Simulation summary

## ZrPtS₂Se₂ (P3m1), Ta dopant on a Zr site (Ta_Zr), on 1 of 4 sublattice sites
PET-OMat-S (machine-learned potential) results
remark: doubtful: it includes the strain energy of another functional's geometry
substitution energy: 1.7 eV